DFT results

Si at the Σ17 (530)[001] symmetrical tilt grain boundary in body-centred cubic Mo, areal solute density 1/0.87 nm⁻² by RPBE (remark: only its sign in r2SCAN was checked against measurements) => Rice-Wang change in the work of separation per solute atom (negative if embrittling) (solute at its most stable site on either fracture surface) -1.04 eV
diamond cubic Si in Fd-3m, As migration by the vacancy mechanism, path: the lowest for long-range travel, on Si's site, paired with a vacancy of Si, charge 0 by r2SCAN (remark: a rival form or path lies close; this method missed its lab check) => lowest principal value of the saddle's elastic dipole less the ground state's orientation average (positive if it expands the crystal) -19.6 eV, middle principal value of the saddle's elastic dipole less the ground state's orientation average (positive if it expands the crystal) -2.1 eV, highest principal value of the saddle's elastic dipole less the ground state's orientation average (positive if it expands the crystal) 2.9 eV